Calculated properties

1. α-cristobalite SiO2(101) slab with 4.9 single Si–OH groups per square nanometer of surface, reaction O-Zr(NEtMe)3* → O-ZrH(NEtMe)2* + MeN=CHMe (β-hydride elimination; following O-H* + Zr(NEtMe)4 → O-Zr(NEtMe)3* + HNEtMe; the grafted Zr is bonded to one O and one OH of the surface), in-plane supercell area of 1.63 nm²: HSE06-D3(BJ)//r2SCAN+rVV10 calculated thin-slab band gap with surface states for the starting surface 4.35 eV, ε_HOMO of the starting slab relative to the vacuum level -5.37 eV, vacuum-referenced LUMO level of the slab prior to the reaction -1.02 eV, calculated energy gap of the thin slab including surface states at the reaction's saddle point 4.33 eV, calculated post-reaction bandgap of the thin slab with surface states included and any volatile product desorbed 4.59 eV, energy of the slab's highest occupied state with respect to vacuum after reaction and desorption of any gaseous byproduct -6.03 eV
2. reaction AlBr* → Al* + Br* on Al-terminated D023-ZrAl3(110): rev-vdW-DF2 (remark: this method missed its lab check) activation energy from the adsorbed reactant 0.23 eV, transition-state level on the energy profile, with the gas-phase reactant as zero -1.69 eV
3. 2H-MoS2 (space group P63/mmc), N on S's site next to W on Mo's site, 2H polytype, at the measured lattice, charge 0, Cs symmetry, local vibrational mode: the 3rd highest of 3: HSE harmonic frequency 554 cm⁻¹
4. pristine monoclinic ZrO2(-111), F atom (bonded to B) of intact adsorbed BF3, adsorption density 0.75 nm⁻²: r2SCAN on r2SCAN+rVV10 geometries F Bader charge (ground state) -0.84 e, Bader charge of F with the core hole (hole charge included) 0.01 e, gain in QTAIM electron population of the adsorbate due to the core hole (exaggerates the charge transfer) 0.15
5. wurtzite ZnO (space group P63mc), Cu on Zn's site next to Na on Zn's site, charge -1, spin 1/2, about Cs symmetry, nucleus: Cu with 4 O at 1.86 to 2.00 Å, part of the defect and with the most spin: r2SCAN on HSE06 geometries (remark: transition-metal guests' couplings missed their lab check; much of the isotropic part may be the PAW potential's error; the orbital term is left out, and may be large) ⁶³Cu isotropic hyperfine constant -165 MHz
6. beta-Si3N4, nearest-neighbor V_N–P_Si pair, on N bonded to 3 Si at 1.74 Å on average, magnetization 0 μB per cell at charge 0 and 1 μB per cell at charge -1: r2SCAN + one-dimensional multiphonon theory with HSE06 coupling (remark: one charge is never the lowest (negative U); from an extrapolated curve; other routes probably dominate; such values missed their lab check badly, and real capture can be far faster) direct multiphonon hole capture cross-section at 300 K, charge state -1 9.1e-24 cm²
7. 4H-SiC (space group P63mc), N on C's site next to interstitial N, on the quasi-cubic site of C, net spin 1 μB at charge +1 and 0 μB at charge 0, in a metastable form at charge 0: HSE (remark: it has rearranged away from the named sites) total mass-weighted distortion ΔQ (+1/0) 2.44 amu^½ Å, maximum atomic displacement between charge states +1 and 0 0.34 angstrom
8. hydroxylated bixbyite In2O3(111), with 3.4 bridging OH per nm², surface O atom (bonded to 3 In, and to In of the adsorbate; 0.4 Å below the adsorbate-free surface's top heavy atom) beside the adsorbed product of the step O-InMe2* + H2O → O-InMe(OH)* + CH4 (earlier: InMe3 binds at O-H and loses Me as CH4), coverage 0.56 per nm²: PBEsol ΔSCF on r2SCAN+rVV10 geometries (remark: its lab check passed, but had no case like this; the product may have lower forms) O 1s binding energy (referenced to the vacuum level of the adsorbate-free surface, calibrated to one measured line) 534.42 eV, O 1s core-level shift with respect to the substrate line 0.36 eV
9. hydroxylated hexagonal La2O3(0001) with 10.0 × 10¹⁴ OH per cm², band of the O-H stretch of OH bonded to Hf and La (one mode per cell) at the reacting site after the step O-H* + O-HfCl3* → (O)2HfCl2* + HCl (earlier: HfCl4 binds at O-H and loses Cl as HCl), in-plane cell area of 1.2 nm²: GGA-PBEsol (remark: such values missed their lab check in r2SCAN+rVV10; one of several forms of this termination; the product may have lower forms) harmonic vibrational frequency 3675 cm⁻¹
10. RuO4(ads) → RuO3(ads) + O(ads) on Ru(0001) at a CH3 precoverage of 5.9 nm⁻², in-plane cell area 1.02 nm²: harmonic transition-state theory on RPBE//rev-vdW-DF2 (remark: any barrier to entering the layer is left out; may be too fast, as any rise to the separated fragments isn't counted) log₁₀ of the reaction probability per gas-surface collision at 300 °C, without blocking by the layer 0.0
11. ferroelectric orthorhombic HfO2, nearest-neighbor Sc_Hf–N_O pair, charge +3, spin 1/2, on the O site with 3 Hf at a mean 2.10 Å, about C1 symmetry, nucleus: O with 4 Hf at 2.11 to 2.34 Å, 3.61 Å from the atom with the most spin: r2SCAN on HSE06 geometries (remark: the electron may be partly the host's own; in a test radical the isotropic part was over 25% off the all-electron value) ¹⁷O isotropic hyperfine coupling constant -4.05 MHz, uniaxial hyperfine constant b of the oxygen-17 nucleus (A∥ = a + 2b) -1.85 MHz
12. gaseous BN, name: boron mononitride: binary-encounter-Bethe (BEB) theory on Hartree-Fock orbitals with an ωB97M-V threshold (remark: this method missed its lab check) maximum total EI cross section 3.47 Å²
13. shorted metal-ferroelectric-metal structure of Pca2_1 HfO2(001) with Ti-terminated TiB2(0001) as top and bottom electrodes, 8 cation layers, mismatch taken up by straining the AlB2-type TiB2, abrupt interfaces, no domain walls, P = 0 taken at cubic fluorite: PBEsol on r2SCAN+rVV10 geometries (remark: the same calculation in r2SCAN+rVV10 missed its lab check; includes any change in the interface's bonding) change in the interfacial barrier E_C − E_F on ferroelectric switching (P away from minus toward the electrode) 0.33 eV
14. second transition state in the aqueous oxidation of the Ge-Ge bond of GeH(GeH3)(OH)-GeH3 (a cluster model of germanium) by H2SO5, 3 further explicit waters, etchant at 1 mol/L, its parts already together, multistep oxidation; at this point: H transfer: ωB97M-V/SMD//B3LYP-D4 WBI of the Ge–Ge bond to the leaving group 0.96, IAO-derived charge of the germanium center 0.51 e, leaving-germanium IAO charge 0.29 e
15. the reaction AlH3(N(CH3)3)* → AlH2(N(CH3)3)* + H* on Al-terminated θ-CuAl2(001) precovered with 0.5 iPr-amd per nm², 1.83 nm² cell, iPr-amd: N,N'-diisopropylacetamidinate: harmonic transition-state theory on optB88-vdW//rev-vdW-DF2 (remark: the same calculation in rev-vdW-DF2 missed its lab check on clean surfaces' barriers; may be too fast, as any rise to the separated fragments isn't counted) log10 of the forward rate constant in s⁻¹ at 200 °C 6.7, log10 of the forward rate constant in s⁻¹ at 300 °C 7.9, log10 of the forward rate constant in s⁻¹ at 400 °C 8.8, log₁₀ of the reaction probability per gas-surface collision at 300 °C, without blocking by the layer 0.0
16. orthorhombic MgZnO2 (space group #26), W_Zn, chemically ordered alloy: r²SCAN nearest-neighbor W-O distance (charge state 0) 1.81 angstrom, displacement of W from the lattice site in charge state 0 0.42 angstrom
17. amorphous indium gallium zinc oxide with an atomic ratio of In:Ga:Zn = 2:1:3, Zn atom (bonded to 4 O; 3.67 Å from the defect) at an O vacancy holding one H (charge -1; as H on metal; the missing O was bonded to 3 In and 1 Zn; nearest metals In at 2.0 Å, In at 2.1 Å, Zn at 2.4 Å, Zn at 3.2 Å and Zn at 3.2 Å): HSE06 on r2SCAN geometries (remark: such values missed their lab check; a learned potential made the glass; it may ionize in a larger cell; metals trap two of the electrons, and in HSE06 such forms are almost never as stable as charge +1; includes a lasting rearrangement of the glass) ⁶⁷Zn C_Q -23.0 MHz
18. interstitial O near the interface of amorphous SiO2 on amorphous InGaZnO4, 5.7 Å into the amorphous InGaZnO4 from interface 1, bonded to 1 In + 1 O + 1 Zn at charge +2, bonded to 2 Ga + 1 In + 1 Zn at charge -2: HISS (remark: one site in one model; the defect moves or rebonds away from this site; not converged with the cell's size; an unsure charge correction; its depth differs with its charge; the same calculation in HSE06 missed its lab check) thermodynamic charge-state transition energy (+2/0) measured from the valence band top of amorphous InGaZnO4 1.79 eV
19. gas-phase formation of WO(C2H5)2F2 and Zn(C2H5)F from WO(C2H5)F3 and Zn(C2H5)2 via ligand exchange: transition-state theory with Eckart tunneling on r2SCAN-D4//ωB97X-D3(BJ) (remark: not checked against measurements; overstated, as the saddle lies below the reactants) decadic logarithm of the reaction rate constant in cm³ per molecule per second at 100 °C in the high-pressure limit -15.5, decadic logarithm of the reaction rate constant in cm³ per molecule per second at 200 °C in the high-pressure limit -15.7, decadic logarithm of the reaction rate constant in cm³ per molecule per second at 300 °C in the high-pressure limit -15.8, decadic logarithm of the reaction rate constant in cm³ per molecule per second at 400 °C in the high-pressure limit -15.8
20. the gas-phase abstraction Rh(EtCp)(chd) + CH3 → Rh(cyclo[C(CHCH3)CHCHCHCH])(chd) + CH4, chd: 1,3-cyclohexadiene: PBE0-D3(BJ)//ωB97X-D3(BJ) (remark: the same calculation in ωB97M-V missed its lab check on transition metals' reaction enthalpies) enthalpy of reaction at 298 K -71.7 kJ/mol
21. oxygen interstitial close to the amorphous Al2O3/amorphous InGaZnO4 interface, 1.5 Å into the amorphous InGaZnO4 from interface 2, bonded to 1 Al + 1 O at charge 0, bonded to 1 Al + 2 In at charge -2, Fermi level at the VBM of amorphous InGaZnO4, against O2 molecules: HISS (remark: one site in one model; includes a wider rearrangement of the stack; not converged with the cell's size; not checked against measurements) E_f (q = -2) 5.08 eV
22. amorphous indium gallium zinc oxide with an atomic ratio of In:Ga:Zn = 1:2:1, O atom (bonded to 2 In, 1 Ga and 1 Zn at 2.07 to 2.20 Å), no defects, quench #8: r2SCAN with semicore states (remark: such values missed their lab check; a learned potential made the glass) C_Q(¹⁷O) 2.28 MHz
23. Ge-alloyed polar Pca2₁ Hf0.25Zr0.75O2 with Ge on 3.12% of cation sites, zero pressure, one Zr24Hf7GeO64 SQS: r2SCAN+rVV10 mean interatomic distance from Ge to its bonded neighbors 1.928 angstrom
24. zinc-blende GaP (space group F-43m), Ga on P's site, net spin 2 μB at charge 0 and 1 μB at charge -1: HISS (remark: the spin is unsure; the carrier changes its orbital on the way; from an extrapolated curve; such barriers missed their lab check, and real ones can be far lower) classical thermal barrier for electron capture from the 1D configuration-coordinate model, starting charge state 0 0.82 eV, classical barrier to hole trapping by the defect in charge state -1, from configuration-coordinate curves 0.57 eV